Compound	System	Theory	Remark	Lower limit of log10 of the uptake rate on Ru(0001) over that on SiOCH (150 °C)	Upper limit of log10 of the uptake rate on Ru(0001) over that on SiOCH (150 °C)
bare Ru(0001) against SiOCH (modelled by methylated amorphous SiO2 with 2.8 Si-CH3 and 1.4 OH per nm²)	initial uptake of bis(ethylcyclopentadienyl)ruthenium after the inhibitor hexamethyldisilazane (100 Pa; a layer with a one-molecule gap in each cell wherever it stays, which leaves SiOCH with none), precursor partial pressure 10 Pa	transition-state theory on rev-vdW-DF2//r²SCAN+rVV10 (no better than guessing on published processes)	this method missed its lab check on sticking probabilities; first steps on ideal surfaces, not a film's selectivity; one patch of a glass that a learned potential made; the limits are for a further step that takes 1 s or no time; the slab may have a lower form; this approach missed its lab check on selectivity; uptake on Ru(0001) may be too high; uptake on SiOCH may be too high	19.1	22.0